First-principles data

K3UPu2S6 [C2/m] was studied in r2SCAN+rVV10, where its m<sub>e</sub>* equals 6.20 m0.
Cl<sub>3</sub>ILi<sub>4</sub> [Pmn2<sub>1</sub>, no. 31] was studied in r2SCAN, where its m<sub>e</sub>* equals 0.48 m0.
AsPPt [P2<sub>1</sub>3, no. 198] was studied in r2SCAN, where its m<sub>e</sub>* equals 0.20 m0.
K<sub>4</sub>Se<sub>8</sub>UY<sub>3</sub> [R-3m, no. 166] was studied in r2SCAN+rVV10, where its m<sub>e</sub>* equals 0.52 m0.
Within r2SCAN+U+rVV10, CdMnBr4 [R-3m] is found to have a m<sub>e</sub>* of 0.33 m0.
Within r2SCAN+rVV10, C<sub>3</sub>H<sub>11</sub>NO<sub>7</sub>P<sub>2</sub>Zn [P-1, no. 2] is found to have a m<sub>e</sub>* of 0.71 m0.
C<sub>20</sub>H<sub>18</sub>N<sub>2</sub>O<sub>2</sub>S<sub>2</sub> [P-1, no. 2] was studied in r2SCAN+rVV10, where its m<sub>e</sub>* equals 7.30 m0.
AlCdCuTe<sub>3</sub> [Cm, no. 8] was studied in r2SCAN+rVV10, where its m<sub>e</sub>* equals 0.14 m0.
Within r2SCAN, scheelite-type DyO<sub>4</sub>V is found to have a m<sub>e</sub>* of 3.20 m0.
Within r2SCAN, Ac2Mn2S5 [C2/m] is found to have a m<sub>e</sub>* of 0.65 m0.
CrLiO<sub>4</sub>Rb [P31c, no. 159] was studied in r2SCAN, where its m<sub>e</sub>* equals 11.00 m0.
Al(C<sub>4</sub>O<sub>4</sub>)(OH)·3H<sub>2</sub>O [P-1, no. 2] was studied in r2SCAN+rVV10, where its m<sub>e</sub>* equals 28.00 m0.
Ba<sub>3</sub>HN<sub>3</sub>Si [Cmce, no. 64] was studied in r2SCAN, where its m<sub>e</sub>* equals 1.80 m0.
Within r2SCAN+rVV10, C18H9Cl2N3O3 [P-1] is found to have a m<sub>e</sub>* of 41.00 m0.
Within r2SCAN+U, Ca<sub>3</sub>Mo<sub>2</sub>O<sub>12</sub>Si<sub>3</sub> [Ia-3d, no. 230] is found to have a m<sub>e</sub>* of 1.00 m0.
Cs2CrP3O10 [P21/c] was studied in r2SCAN+U, where its m<sub>e</sub>* equals 42.00 m0.
BaCdK<sub>2</sub>P<sub>2</sub> [Pmc2<sub>1</sub>, no. 26] was studied in r2SCAN+rVV10, where its m<sub>e</sub>* equals 0.20 m0.
Bi<sub>2</sub>FeHf<sub>2</sub>Pd [I-42d, no. 122] was studied in r2SCAN, where its m<sub>e</sub>* equals 0.44 m0.
Within r2SCAN+rVV10, β-K2SO4-type Br<sub>4</sub>Rb<sub>2</sub>Zn is found to have a m<sub>e</sub>* of 0.38 m0.
perovskite F<sub>3</sub>NaV was studied in r2SCAN+U, where its m<sub>e</sub>* equals 0.57 m0.
CsPaV2O8 [P-3m1] was studied in r2SCAN, where its m<sub>e</sub>* equals 2.20 m0.
Tl3LaPu2Te6 [C2/m] was studied in r2SCAN+rVV10, where its m<sub>e</sub>* equals 14.00 m0.
Ba<sub>3</sub>CaCu<sub>6</sub>La<sub>2</sub>O<sub>13</sub> [Cm, no. 8] was studied in r2SCAN, where its m<sub>e</sub>* equals 1.00 m0.
K3Tb2TmSe6 [C2/m] was studied in r2SCAN+rVV10, where its m<sub>e</sub>* equals 0.52 m0.